DFT results

Crystal, Theory, Remark, Result
Sn(100)/LaAlO₃(101̄0), r2SCAN+rVV10 with HSE06 band edges, -, n-type Schottky barrier 1.27 eV
CuAl₂(101) [I4/mcm]/Si(100) [Fd3̄m] interface, r2SCAN+rVV10, this method failed a lab check: work of separation, interfacial work of separation 1.87 J/m^2
largely disordered HfIr on amorphous HfO2 with 2 O/nm² between them, r2SCAN meta-GGA, a learned potential made the glass; this method failed its lab check, effective work function 3.741 eV
"Si(100) covered by ScSi, with S segregation", r2SCAN meta-GGA, -, interfacial energy σ 0.64 J/m^2
Rh(001)/C54-structured TiSi₂(111), r2SCAN+rVV10, this method failed its lab check, interfacial work of separation 5.06 J/m^2; work of adhesion (lesser of the work of separation and twice the metal surface energy) 5.06 J/m^2; contact angle θ 50 °
Zn₃Mo₂O₉(001) [P2₁/m]/K₂PtCl₄(100) [P4/mmm], r2SCAN+rVV10 with HSE06 band edges, -, band offset VBM(Zn₃Mo₂O₉) − VBM(K₂PtCl₄) -0.93 eV; band offset CBM(Zn₃Mo₂O₉) − CBM(K₂PtCl₄) 0.40 eV
Cu(111) on YTaO4(−111) (M′-fergusonite structure), r2SCAN+rVV10, this method failed a lab check: a work of adhesion's change between two substrates, interfacial work of separation 0.79 J/m^2; work of adhesion (lesser of the work of separation and twice the metal surface energy) 0.79 J/m^2; contact angle θ 125 °
6H-SiC(0001) covered by CaAg, r2SCAN with HSE06 band edges, this method failed its lab check, n-type Schottky barrier 1.07 eV; p-type Schottky barrier 1.84 eV
3C-SiC(100) covered by W₂B, r2SCAN with HSE06 band edges, this method failed its lab check, n-type Schottky barrier 0.43 eV; p-type Schottky barrier 1.79 eV
Ce(001)/HfC(001), r2SCAN+rVV10, -, interfacial work of separation 2.68 J/m^2; work of adhesion (lesser of the work of separation and twice the metal surface energy) 2.68 J/m^2; contact angle θ 33 °; interface distance d_int 2.47 Å
ZnS(100) [F4̄3m]/Sb₂Se₃(100) [Pnma], r2SCAN+rVV10 with HSE06 band edges, -, band offset VBM(ZnS) − VBM(Sb₂Se₃) -0.01 eV; band offset CBM(ZnS) − CBM(Sb₂Se₃) 2.06 eV
SrTiO₃(110) [Pm3̄m] (distorted by relaxation)/ML MoS₂ interface, r2SCAN+rVV10, this method missed its lab check, electronic contribution to the film material's bulk dielectric constant along the normal 5.65
Pt3Sn(111) on Sr-ended SrSnO3(010) (orthorhombic perovskite structure), r2SCAN+rVV10, this method failed a lab check: a work of adhesion's change between two substrates, interfacial work of separation 1.16 J/m^2; work of adhesion (lesser of the work of separation and twice the metal surface energy) 1.16 J/m^2; contact angle θ 109 °
TiAl(101) [P4/mmm]/ZrO₂(111) [Fm3̄m] interface, r2SCAN+rVV10, this method failed a lab check: work of separation, interfacial work of separation 1.77 J/m^2
NbAs(101) [I4₁md]/SrGa₄(101) [I4/mmm] interface, r2SCAN+rVV10, -, interfacial work of separation 2.10 J/m^2; shortest interatomic distance across the interface 2.41 Å; contact potential difference 0.37 eV
β-Al₀.₅In₀.₂₅Ga₁.₂₅O₃/β-Al₁.₂₅In₀.₂₅Ga₀.₅O₃ heterojunction grown on β-Ga₂O₃(010), a dielectric-dependent hybrid + spin-orbit coupling, -, band offset CBM(β-Al₁.₂₅In₀.₂₅Ga₀.₅O₃) − CBM(β-Al₀.₅In₀.₂₅Ga₁.₂₅O₃) 0.524 eV; calculated energy gap of β-Al₀.₅In₀.₂₅Ga₁.₂₅O₃ 5.172 eV; calculated energy gap of β-Al₁.₂₅In₀.₂₅Ga₀.₅O₃ 5.919 eV
NiGe(001) [Pnma]/HfO₂(100) [P4₂/nmc] interface, r2SCAN+rVV10, -, shortest interatomic distance across the interface 1.90 Å; dipole-induced potential shift at the interface 1.55 eV
PtCoO₂(0001) [R3̄m] on top of NaH(100) [Fm3̄m], r2SCAN+rVV10 with HSE06 band edges, this method failed a lab check: a barrier's change between two metals on one substrate, n-type Schottky barrier 0.53 eV; p-type Schottky barrier 4.37 eV
amorphous Zr0.7La0.3O1.85 on GaN, dielectric-dependent PBE0, a learned potential made the glass, calculated gate dielectric bandgap 5.730 eV
Pd₄S(100) [P4̄2₁c] on top of LaCuOSe(101) [P4/nmm], r2SCAN+rVV10 with HSE06 band edges, this method failed a lab check: a barrier's change between two metals on one substrate, n-type Schottky barrier 1.79 eV; p-type Schottky barrier 0.83 eV
ThGe(100) [Fm3̄m]/Ag₂O(100) [Pn3̄m] interface, r2SCAN+rVV10, -, shortest interatomic distance across the interface 1.91 Å
Co₂MnSi(110) [Fm3̄m]/SrTiN₂(001) [P4/nmm] interface, r2SCAN+rVV10, this method failed a lab check: work of separation, interfacial work of separation 1.06 J/m^2
6H-SiC(0001) covered by Er₃Si₅, r2SCAN meta-GGA, -, interfacial energy σ 1.24 J/m^2
Ga₂O₃(100) [C2/m]/InAs(100) [F4̄3m] interface, r2SCAN+rVV10, -, interfacial work of separation 0.65 J/m^2; shortest interatomic distance across the interface 2.24 Å; dipole-induced potential shift at the interface 0.15 eV
Rh(001)/polar orthorhombic hafnia-structured ZrO₂(110), r2SCAN+rVV10, -, interface distance d_int 1.76 Å
Pnma Ca2Ge(001) on P2/c ScTaO4(010), r2SCAN+rVV10 with HSE06 band edges, -, band offset VBM(Ca₂Ge) − VBM(ScTaO₄) 5.08 eV; band offset CBM(Ca₂Ge) − CBM(ScTaO₄) -0.02 eV
P4/mmm MnAl(001) on F-43m TiPtSn(100), r2SCAN+rVV10 with HSE06 band edges, this method failed a lab check: a barrier's change between two metals on one substrate, n-type Schottky barrier 0.73 eV; p-type Schottky barrier 0.47 eV
Pd₂₀Te₇(112̄0) [R3̄]/Ta(110) [Im3̄m] interface, r2SCAN+rVV10, -, interfacial work of separation 4.17 J/m^2; shortest interatomic distance across the interface 2.62 Å; contact potential difference -0.08 eV
4H-SiC(0001̄) covered by NbRh, r2SCAN meta-GGA, -, interfacial energy σ 1.03 J/m^2
Cr on 6H-SiC(0001), r2SCAN meta-GGA, -, interfacial energy σ 2.27 J/m^2
ZnS(110) covered by TaSi₂, r2SCAN with HSE06 band edges, this method failed a lab check: a barrier's change between two contacts on one III–V crystal; this method failed a lab check: a barrier's change between two nitrides or other such compounds on Si or Ge, n-type Schottky barrier 1.36 eV; p-type Schottky barrier 2.00 eV
"Si(110) covered by IrSi, with Al segregation", r2SCAN with HSE06 band edges, this method failed its lab check, n-type Schottky barrier 0.57 eV; p-type Schottky barrier 0.55 eV